Calculated properties

Formula & Symmetry & System & Functional & Remark & Density of states within about 0.4 eV of the Fermi level [states/eV per atom] & Spin polarisation near the Fermi level [%] \\
\hline
EuGaAl$_2$As & P3m1 & Al-site Si (7-fold site), substituted fraction x = 1/12 & r2SCAN & doubtful & 0.595 & 62.62 \\